First-principles data

SiI3N(CH3)2(ads) → N(CH3)2(ads) + SiI3(ads) on Mo/Si-terminated t-MoSi2(110)
functional: r2SCAN+rVV10//rev-vdW-DF2
remark: not checked against measurements
Δ_rE for separately adsorbed species: -0.27 eV

β-Si3N4(0001) surface with 6.0 OH groups and 6.0 NH groups per nm², etch step (*N)2(*NH)Si(OH) + H2O(g) → (*N)(*NH)Si(OH)2 + *NH (H2O breaking the Si-N back bond (to *N), with a neighbouring group of the surface as the proton's relay), cell area 1.50 nm²
functional: r2SCAN+rVV10
remark: one edge is a state of the slab's back; the surface is metastable, as it has a lower form
calculated E_g of the thin slab before reaction, surface states included: 4.63 eV
calculated gap between the highest occupied and lowest unoccupied levels of the thin slab with adsorbed products, including surface states: 4.65 eV

B1 magnesium monoxide, point defect Ni_Mg, μ_tot(q = +2) = 0 μB, μ_tot(q = +1) = 1 μB
functional: r2SCAN + one-dimensional multiphonon theory with HSE06 coupling
remark: other routes probably dominate; depends on where the coupling is taken; such values missed their lab check badly, and real capture can be far faster
direct MPE hole capture cross section at 300 K (initial charge +1): 3.8e-24 cm²

near-interface Si vacancy in Si3N4/Si(111), 4.6 Å into the Si from interface 1, Si coordination 4
functional: HSE06
remark: one site in one model
net spin moment of the cell at charge 0: 0.00 μB
minimum silicon–silicon separation across the vacancy in the 0 charge state: 2.79 Å